DFT results

Calculations on BeCdHgTe3 (space group Cm) with DFT (r2SCAN) yield a formation energy of -0.38 eV per atom.
Calculations on LaTaN2O (space group Fmmm) with DFT-PBEsol yield a formation energy of -2.08 eV per atom.
Calculations on TaMoV2GeSi (space group Pm) with DFT-PBEsol yield a volume of 14.2 Å³ per atom.
With DFT (r2SCAN), we obtain for NaBaVF6 (space group P312) (+1% biaxial strain in the (0001) plane) a largest spin moment on one atom of 1.858 μB, an energy relative to the unstrained cell of 0.477 meV/atom and a mean in-plane stress, positive in tension of 0.613 GPa.